Simulation summary

r²SCAN predicts that AuSc3C2 (space group P63/mmc) has an EFG Vzz (C) of 0.84 ×10²¹ V/m² and a (Vxx − Vyy)/Vzz at the C site of 0.00.